First-principles data

## magnesium zirconate (R-3), (11-20) face, film 10.7 angstroms in thickness
HSE06 results
surface energy γ: 1.57 J/m2

## Ca3PdIn3Ge2 (P-62m), (10-10) face, film 12.6 angstroms in thickness
PET-OMat-S (machine-learned potential) results
surface energy γ: 0.76 J/m2

## Sc4FeBi (C2/c), (0 0 1) face, film 7.7 angstroms in thickness
PBEsol results
surface energy γ: 1.41 J/m2

## calcium nitride fluoride (Fd-3m), (0 0 1) face, film 7.4 angstroms in thickness
PBEsol+D3(BJ) results
remark: doubtful: it includes the strain energy of another functional's geometry
surface energy γ: 1.10 J/m2